Simulation summary

PET-OMat-S (machine-learned potential) predicts that Mn2Fe3Ni3 [Pmm2] has an energy of formation of 0.0 eV/atom. AM05 gives ordered Zr$_{0.2}$Ti$_{0.8}$N [R-3m] (remark: doubtful: it includes the strain energy of another functional's geometry) an energy of formation of -2.1 eV/atom. rev-vdW-DF2 gives Pb$_5$C$_4$Ge [R3m] an energy of formation of 1.3 eV/atom. DFT (LDA) gives ScVH$_2$ [Pmmm] (remark: doubtful: it includes the strain energy of another functional's geometry) an energy of formation of -0.4 eV/atom.